r²SCAN+rVV10 predicts that a single copper adatom on copper (100) with tin on a quarter of the top-layer lattice sites (remark: not checked against measurements; the adatom is partly embedded, or the surface buckles under it; the added element's arrangement is assumed) has an E_a for exchange with a surface atom of 0.373 eV.
r²SCAN+rVV10 gives a single Ir adatom on Mg(0001) (remark: this method missed its lab check on barriers; the adatom is metastable, as it's lower once it enters or rearranges the surface) an E_a for exchange with a surface atom of 0.097 eV.